Simulation summary

PBEsol gives Mg₃AsSb (Pmm2) an enthalpy of formation of -0.43 eV atom⁻¹.

PET-MAD-S 1.6 (machine-learned potential) gives Hf3AlC (Cmcm) an enthalpy of formation of -0.67 eV atom⁻¹.

MACE-MPA-0+D3(BJ) (machine-learned potential) gives Sb₈S₆Te₅Se (Pm) an enthalpy of formation of -0.22 eV atom⁻¹.

PET-OMat-S (machine-learned potential) predicts that RbKLa₂Te₄ (C2/m) has an enthalpy of formation of -1.50 eV atom⁻¹.